Calculated properties

one-shot HSE06 on r2SCAN+rVV10 orbitals and geometries predicts that a vacuum-separated HfO2 (001) slab containing 6 cation planes and constructed from the non-centrosymmetric orthorhombic structure (space group Pca2_1) (polar axis c, 1×2 cell, with 2 × (OH⁻ added on the positive face and H⁺ added on the negative face), doped with 1 Nb for Hf and 1 N for O per 52 Å² cell, dopants in the outermost cation layer at the polarization's positive face) (remark: the same calculation in r2SCAN+rVV10 missed its lab check; includes a lasting rearrangement of the host) has a segregation energy from the film's middle (negative if favorable) of -1.226 eV per Nb.

LDA on r2SCAN+rVV10 geometries predicts that the (10-10) 180° domain wall in wurtzite CuI (zigzag IDB*) (remark: not checked against measurements; a lower form on the path isn't counted) has a domain wall energy density of 9.9 mJ/m² and a domain-wall sideways-motion barrier per unit area (entire wall advancing one step) of 178.7 mJ/m².

PBEsol predicts that Zn_Cu at the (101)[010] symmetric tilt grain boundary in θ-CuAl2 (1 solute atom per 0.92 nm²) (remark: not checked against measurements; a lower structure of the clean boundary exists) has a ΔE_seg for the lowest-energy segregation site, bulk CuAl2 substitutional reference (negative = attractive) of -0.01 eV.

RPBE//r2SCAN+rVV10 gives the reaction O-GaMe2* + O3 → O-GaMe(CH2-OOOH)* (oxidant's insertion; following O-H* + GaMe3 → O-GaMe2* + CH4; the grafted Ga is bonded to one O and one OH of the surface) on α-cristobalite SiO2(101) with single silanols (one OH per surface Si) at 4.9 per nm² (in-plane supercell area 1.63 nm²) (remark: not checked against measurements; an electron probably moves on adsorption; the surface has already gained unpaired spins) an adsorption energy prior to reaction, negative for binding of -0.08 eV.

ωB97M-V//ωB97X-D3(BJ) gives the gas-phase proton-transfer reaction MoOF4 + HCl → MoOClF3 + HF a ratio of the Eckart tunneling-corrected to the uncorrected rate constant for the highest TS at 100 °C of 1.1, a ratio of the Eckart tunneling-corrected to the uncorrected rate constant for the highest TS at 200 °C of 1.1, a ratio of the Eckart tunneling-corrected to the uncorrected rate constant for the highest TS at 300 °C of 1.1 and a ratio of the Eckart tunneling-corrected to the uncorrected rate constant for the highest TS at 400 °C of 1.

r2SCAN+rVV10//rev-vdW-DF2 predicts that the decomposition TiBr4* → TiBr3* + Br* over Al-terminated γ-TiAl(110) (remark: this method puts whole depositions too far uphill; the energy of spin polarization is rev-vdW-DF2's; the slab's lower magnetic state isn't used) has an energy of reaction with all species adsorbed separately of 0.34 eV.

r2SCAN ΔSCF predicts that O on As's site in zinc-blende AlAs (F-43m) (charge -1, atom: O with 3 Al at 1.84 to 1.98 Å, part of the defect) (remark: such values missed their lab check) has an O 1s XPS chemical shift vs. O on the As site (q = +1) of -1.30 eV, an initial-state contribution to the O 1s core-level shift relative to substitutional O on the As site in charge state +1 of -1.33 eV and a final-state relaxation contribution to the O 1s BE shift (reference: O on the As sublattice at charge +1) of 0.03 eV.

ωB97M-V//ωB97X-D3(BJ) predicts that the gas-phase ion-pair formation e⁻ + SiPh(OMe)2 → SiPh(OMe)⁺ + OCH3⁻ + e⁻ (remark: not checked against measurements) has a 0 K thermochemical limit for the reaction of 9.32 eV.

ωB97M-V/SMD//B3LYP-D4 with no outer waters predicts that aqueous-phase [Al(C7H4O3)(H2O)4]+ (octahedral, singlet, ligand bound by 1 carboxyl O and 1 phenolic O; ligand, in any protonation state: salicylate) has an ε_HOMO of -8.389 eV, a LUMO energy (may be a diffuse state) of 0.400 eV, a continuum-model energy of solvation of -472.0 kJ mol⁻¹ and an electric dipole moment with respect to the center of mass of 25.60 D.

PBEsol gives PtSrSi (P2_13) (DFT-r2SCAN optimised crystal structure) a v_F (Fermi-surface average) of 5.85 ×10⁵ m/s.

RPBE on rescaled PBEsol geometries predicts that a foreign W atom on the (111) crystal face of Cu (Fm-3m) (close-packed A step (square microfacet), unreconstructed vicinal (557) surface, terrace width 12.4 Å, one W per 7.6 Å of step length) (remark: not checked against measurements) has an E_terrace − E_step (total energies at the most stable site of each kind, positive if the step is preferred) of 0.25 eV, a shift in step-edge energy per unit length for terrace-to-step transfer of tungsten of -32 meV/Å, a dilute-limit Boltzmann estimate of log10(best step site occupancy/best terrace site occupancy) at 25 °C of 4.2, a dilute-limit Boltzmann estimate of log10(best step site occupancy/best terrace site occupancy) at 200 °C of 2.7 and a dilute-limit Boltzmann estimate of log10(best step site occupancy/best terrace site occupancy) at 400 °C of 1.9.

transition-state theory on rev-vdW-DF2//r2SCAN+rVV10 gives the reaction aniline → C6H6N* + H* (by C-H scission) on clean (111) surface of platinum (in-plane cell area 1.07 nm², pressure of the gas 10 Pa) (remark: this method missed its lab check on sticking probabilities; assumes that the H is carried off; its electronic state is in doubt; with estimated vibrations) a base-10 logarithm of the per-site net rate in s⁻¹ at 150 °C, assuming no competing reactions of -3.1, a base-10 logarithm of the per-site net rate in s⁻¹ at 250 °C, assuming no competing reactions of -0.1, a base-10 logarithm of the per-site net rate in s⁻¹ at 350 °C, assuming no competing reactions of 1.9 and a base-10 logarithm of the per-site net rate in s⁻¹ at 450 °C, assuming no competing reactions of 2.7.